Calculated properties

| crystal | symmetry | functional | result |
|---|---|---|---|
| Ti2MnCo3 | Cmmm | r²SCAN | atomic volume 12.8 A^3/atom |
| HfPd6Cu | P4/mmm | r²SCAN | D(EF) 0.67 per eV per atom |
| orthorhombic Ta5Ru6Al | Immm, no. 71 | r²SCAN | bulk resistivity times mean free path along the axis where the product is largest 23.7 ×10⁻¹⁶ Ω m² |
| tetragonal LaRu2Ge2B | P4/mmm, no. 123 | r²SCAN | atomic volume 16.4 A^3/atom |